Calculated properties

Pt3In2S2 (R-3m) | HSE06 | calculated band gap: 0.00 eV
BiCu3Se4 (C2/m) | HISS | volume: 20.7 Å³ per atom
Be3HgS3Se (R3m) | r²SCAN (remark: without LO-TO splitting) | top optical phonon: 646 cm⁻¹
C2Si2Ti3V (Pm) | PBEsol | shear modulus (Hill average): 89.59 GPa | Young's modulus (Hill average): 229.2 GPa | Poisson's ratio (Hill average): 0.279 | longitudinal speed of sound in a polycrystal: 7.954 km/s | transverse speed of sound in a polycrystal: 4.402 km/s | elastic Debye temperature: 631.9 K
AsCaGeRu2 (I4mm), +1% (100) biaxial strain | r²SCAN | volume: 18.2 Å³ per atom
AsIn5N2PSb (Cm) | optB88-vdW | density of states within about 0.4 eV of the Fermi level: 0.122 states/eV per atom
TiTaRu4Al2 (P4/mmm) | AM05 | volume: 14.0 Å³ per atom
AlIrTa (P-62m) | PBEsol | calculated band gap: 0.00 eV
BrCl3KNa2Tl (Pm), +3% (001) biaxial strain | PBEsol | calculated smallest direct gap: 3.608 eV
wurtzite boron monoarsenide, under uniaxial strain of -1.5% in the [0001] direction | GFN1-xTB (tight binding) | energy relative to the unstrained cell: 3.789 meV/atom | uniaxial stress, positive in tension: -6.275 GPa
AlN3PSb3 (P3m1), using the In3AlN3P cell parameters | PBEsol | density of states within about 0.2 eV of the Fermi level: 0.329 states/eV per atom
Al2MgO6Ti (R3), -3.6% [0001] uniaxial strain, lateral dimensions fixed | HSE06 | calculated band gap: 5.24 eV
S3Se3Sn5Zn (R3) | HSE06 | calculated band gap: 0.40 eV
As2BrClHg3 (P1) | r²SCAN+D3(BJ)-ATM+SOC | energy of formation: -0.38 eV per atom
wurtzite ZnS (P63mc) | DD-PBE0 | calculated smallest direct gap: 3.478 eV [expt.: band gap 3.91 eV (2H, 2 K, gap at Gamma)]
Mo2BSi (P63/mmc) | LDA (remark: doubtful: it includes the strain energy of another functional's geometry) | energy of formation: -0.36 eV per atom
CdI2-type SiS2 (P-3m1), -1.5% biaxial strain in the (0001) plane | rVV10 | energy relative to the unstrained cell: 6.148 meV/atom | mean in-plane stress, positive in tension: -3.622 GPa
HHgI (P1) | PET-OMAD-S+D3(BJ) (machine-learned potential) | shear modulus (Hill average): 4.88 GPa | Young's modulus (Hill average): 12.96 GPa | Poisson's ratio (Hill average): 0.328 | longitudinal speed of sound in a polycrystal: 1.647 km/s | transverse speed of sound in a polycrystal: 0.834 km/s | elastic Debye temperature: 94.05 K
C2SSiTi4 (P-6m2) | PET-OMat-S (machine-learned potential) | lowest optical phonon at the zone centre (negative if imaginary): 131.2 cm⁻¹
PRhSe (P2_13) | OFR2 | volume: 16.3 Å³ per atom
SrPbF6 (R-3), on the lattice of SrSnF6 | r²SCAN0 | calculated smallest direct gap: 7.616 eV
CGeSi4 (Cm) | PET-OMAD-S (machine-learned potential) | shear modulus (Hill average): 66.42 GPa | Young's modulus (Hill average): 165.8 GPa | Poisson's ratio (Hill average): 0.248 | Vickers hardness (empirical estimate): 10.03 GPa | longitudinal speed of sound in a polycrystal: 7.767 km/s | transverse speed of sound in a polycrystal: 4.497 km/s
tin monotelluride (SnTe) (R3m) | PET-OMAD-S (machine-learned potential) | bulk modulus: 43 GPa [expt.: SnTe (cubic, Fm-3m): bulk modulus 43.3 GPa (single crystal, 250 K, from single-crystal elastic constants)]
BeCd3S2Te2 (R3m) | HSE06 | calculated band gap: 0.89 eV
PtN2O2 (R-3m), at 2 GPa | LDA | volume: 12.0 Å³ per atom
AgMgZn2 (P4/mmm) | PBEsol | energy of formation: -0.08 eV per atom
CuMo3 (P2/m) | AM05 | density of states within about 0.2 eV of the Fermi level: 0.768 states/eV per atom | mean Fermi velocity: 4.080 10⁵ m/s
Ga2Al2P3Sb (R3m) | HLE17 | hole mass (harmonic mean over directions): 0.302 m_e
Al2In3N8Sc3 (P2/m), under uniaxial strain of -1% in the [010] direction | PET-OMAD-S (machine-learned potential) | energy relative to the unstrained cell: 1.151 meV/atom | uniaxial stress, positive in tension: -3.297 GPa
ZnGaAsS (R3m) | PBEsol | calculated smallest direct gap: 0.883 eV
BaClN3 (P2_1/m) | HSE06 | volume: 19.7 Å³ per atom
AsBaSn (P2_1/m) | PBEsol (remark: doubtful: it relaxed to a cell whose proportions differ from the given one's by over 8%) | lowest optical phonon at the zone centre (negative if imaginary): 31.73 cm⁻¹